First-principles data

Rb4SrCl6 (R-3c) was studied in a search for hops corrected in HSE06 (with a learned potential, which alone relaxed some or all structures), where its Cl vacancy migration barrier along the lowest-energy path (HSE06) equals 0.383 eV.
Within a search for hops corrected in HSE06 (with a learned potential, which alone relaxed some or all structures), PbCs4Cl6 (R-3c) is found to have a Cl vacancy migration barrier along the lowest-energy path (HSE06) of 0.264 eV.
MgK4Cl6 (R-3c) was studied in a search for hops corrected in HSE06 (with a learned potential, which alone relaxed some or all structures), where its Cl vacancy migration barrier along the lowest-energy path (HSE06) equals 0.321 eV.
Within a search for hops corrected in HSE06 (with a learned potential, which alone relaxed some or all structures), CaTl4Cl6 (R-3c) is found to have a Cl vacancy migration barrier along the lowest-energy path (HSE06) of 0.429 eV.
Within a search for hops corrected in HSE06 (with a learned potential, which alone relaxed some or all structures), Cs2LiScCl6 (Fm-3m) is found to have a Cl vacancy migration barrier along the lowest-energy path (HSE06) of 0.78 eV.